{"compound": "amorphous Al2O3 with 7.2 F per nm²", "system": "reaction Al* + CO(g) → Al(CO)* at a top Al atom (originally bonded to 2 O and 2 F), 1.11 nm² cell", "method": "rev-vdW-DF2//r2SCAN+rVV10", "remark": "not checked against measurements; a state may be metastable; one patch of a glass that a learned potential made; the surface is metastable, as it has a lower form", "reaction energy of the ligand's uptake [eV]": -0.16}
{"compound": "F-covered monoclinic HfO₂(1̄11), 18.3 F atoms/nm²", "system": "reaction Hf(hfac)2* + F* + Hhfac(g) → Hf(hfac)3* + HF(g) at a top Hf atom (originally bonded to already come out onto the surface, 6.3 Å from its site, and has 6 F), reconstructed surface, 1.31 nm² cell", "method": "RPBE//r2SCAN+rVV10", "remark": "not checked against measurements; crowded by its periodic images; the surface has many rebuilt forms, and lower ones may exist; the surface is metastable, as it has a lower form", "reaction energy of the ligand's uptake [eV]": 1.98}
{"compound": "NiCl₂(101̄4) facet", "system": "reaction Ni(acac)* + Cl* + Hacac(g) → Ni(acac)2* + HCl(g) at a top Ni atom (originally bonded to 5 Cl), 1.44 nm² surface cell", "method": "RPBE//r2SCAN+rVV10", "remark": "not checked against measurements; its electronic state is in doubt", "reaction energy of the ligand's uptake [eV]": 1.37}
{"compound": "six-coordinated surface site of ScF₃(100)", "system": "reaction Sc(CH3)2* + F* + CH4(g) → Sc(CH3)3* + HF(g) at a top Sc atom (originally bonded to 6 F), 1.62 nm² surface cell", "method": "RPBE//r2SCAN+rVV10", "remark": "not checked against measurements", "reaction energy of the ligand's uptake [eV]": 3.29}
{"compound": "bare bixbyite In2O3(111)", "system": "reaction InCl3(CO)* + CO(g) → InCl3(CO)2* at a top In atom (originally bonded to 5 O), 1.78 nm² cell", "method": "r2SCAN+rVV10", "remark": "not checked against measurements; a state may be metastable", "reaction energy of the ligand's uptake [eV]": -0.24}
{"compound": "CoCl₂(101̄4) facet", "system": "reaction Co(hfac)* + Cl* + Hhfac(g) → Co(hfac)2* + HCl(g) at a top Co atom (originally bonded to 5 Cl), 1.49 nm² surface cell", "method": "r2SCAN+rVV10", "remark": "not checked against measurements; crowded by its periodic images", "reaction energy of the ligand's uptake [eV]": -0.01}
{"compound": "(011̄2) face of α-AlF₃ after addition of one AlF₃ formula unit", "system": "reaction AlI2* + F* + SiI4(g) → AlI3* + SiFI3(g) at the added Al atom (originally bonded to 5 F), 1.92 nm² surface cell", "method": "r2SCAN+rVV10", "remark": "not checked against measurements; a state may be metastable", "reaction energy of the ligand's uptake [eV]": 0.04}
{"compound": "F-covered monoclinic HfO₂(1̄11), 18.3 F atoms/nm²", "system": "reaction Hf* + F* + SiCl4(g) → HfCl* + SiFCl3(g) at a top Hf atom (originally bonded to already come out onto the surface, 6.3 Å from its site, and has 6 F), reconstructed surface, 1.31 nm² cell", "method": "rev-vdW-DF2//r2SCAN+rVV10", "remark": "not checked against measurements; the surface has many rebuilt forms, and lower ones may exist; the surface is metastable, as it has a lower form", "reaction energy of the ligand's uptake [eV]": -0.23}
{"compound": "amorphous form of HfF₄", "system": "reaction Hf(NH3)* + NH3(g) → Hf(NH3)2* at a top Hf atom (originally bonded to 6 F), 1.39 nm² surface cell", "method": "HSE06-D3(BJ)//r2SCAN+rVV10", "remark": "not checked against measurements; one site of one small amorphous model", "reaction energy of the ligand's uptake [eV]": -1.08}
{"compound": "β-ZrF₄(100) with one extra ZrF₄ unit", "system": "reaction Zr* + PMe3(g) → Zr(PMe3)* at the added Zr atom (originally bonded to 6 F), 1.54 nm² surface cell", "method": "rev-vdW-DF2//r2SCAN+rVV10", "remark": "not checked against measurements; a state may be metastable", "reaction energy of the ligand's uptake [eV]": -1.30}
{"compound": "LaF₃(0001) facet", "system": "reaction La(CH3)2* + F* + CH4(g) → La(CH3)3* + HF(g) at a top La atom (originally bonded to 9 F), 1.33 nm² surface cell", "method": "ωB97M-V//r2SCAN+rVV10", "remark": "not checked against measurements", "reaction energy of the ligand's uptake [eV]": 3.43}
{"compound": "β-ZrF₄(100) with one extra ZrF₄ unit", "system": "reaction ZrCl2* + F* + SiCl4(g) → ZrCl3* + SiFCl3(g) at the added Zr atom (originally bonded to 6 F), 1.54 nm² surface cell", "method": "RPBE//r2SCAN+rVV10", "remark": "not checked against measurements", "reaction energy of the ligand's uptake [eV]": -0.15}
{"compound": "anatase TiO₂(101) without adsorbates", "system": "reaction Ti(Me2amd)2* + H(Me2amd)(g) → Ti(Me2amd)3* + H* (on O) (Me2amd = N,N'-dimethylacetamidinate) at a top Ti atom (originally bonded to 5 O), 1.55 nm² surface cell", "method": "rev-vdW-DF2//r2SCAN+rVV10", "remark": "not checked against measurements; a state may be metastable", "reaction energy of the ligand's uptake [eV]": -0.19}
{"compound": "a-SiO₂ surface, F surface density 4.1 nm⁻²", "system": "reaction Si* + F* + Hacac(g) → Si(acac)* + HF(g) at a top Si atom (originally bonded to 3 O and 1 F), 1.45 nm² surface cell", "method": "r2SCAN+rVV10", "remark": "not checked against measurements; a state may be metastable; one patch of a glass that a learned potential made", "reaction energy of the ligand's uptake [eV]": 0.47}
{"compound": "InF₃(011̄2) facet", "system": "reaction In(hfac)2* + F* + Hhfac(g) → In(hfac)3* + HF(g) at a top In atom (originally bonded to 6 F), 1.17 nm² surface cell", "method": "HSE06-D3(BJ)//r2SCAN+rVV10", "remark": "not checked against measurements; a state may be metastable; crowded by its periodic images", "reaction energy of the ligand's uptake [eV]": 0.72}
{"compound": "fluorinated β-Ga2O3(010), with 11.6 F per nm²", "system": "reaction GaCl2* + F* + HCl(g) → GaCl3* + HF(g) at a top Ga atom (originally bonded to 3 F and 2 O), 1.37 nm² cell", "method": "RPBE//r2SCAN+rVV10", "remark": "not checked against measurements; a state may be metastable; the surface is metastable, as it has a lower form", "reaction energy of the ligand's uptake [eV]": -0.21}
{"compound": "Ir(111) with a single adatom", "system": "reaction Ir(acac)* + Hacac(g) → Ir(acac)2* + 0.5 H2(g) at the added Ir atom (originally bonded to 3 Ir), 1.59 nm² surface cell", "method": "rev-vdW-DF2//r2SCAN+rVV10", "remark": "not checked against measurements", "reaction energy of the ligand's uptake [eV]": -0.97}